Within LAK on r2SCAN geometries, an In atom (neighbours O at 2.07, 2.10, 2.11, 2.12 and 2.20 Å; nearest metal Ga at 3.11 Å; 5.01 Å from the defect) at an O vacancy (charge +1; the missing O was bonded to 3 In; nearest metals In at 1.7 Å, In at 2.2 Å, In at 2.3 Å, Ga at 3.1 Å and Zn at 3.4 Å) in amorphous oxide with a metal composition of In:Ga:Zn = 2:3:1 (remark: a learned potential made the glass; this form is never the stable one in HSE06) is found to have an integrated s spin density within the atom's PAW sphere of 0.004 electrons, a p-orbital spin population in the atom's PAW sphere of 0.003 electrons and a d-orbital spin population in the atom's PAW sphere of 0.001 electrons.